Computed values

compound	theory	remark	migration activation energy E$_{a}$,m parallel to [001] [eV]	migration activation energy E$_{a}$,m parallel to [1$\bar{3}$0] [eV]	lowest-direction migration energy relative to bulk [eV]	migration barrier in the easiest direction minus the bulk's, plus the segregation energy [eV]
diffusion of the pair of substitutional S and a vacancy on Si sites along the Σ5 (310)[001] symmetric tilt grain boundary in fluorite NiSi2	PBEsol	not checked against measurements; a lower path may exist	1.56	1.99	0.16	-0.78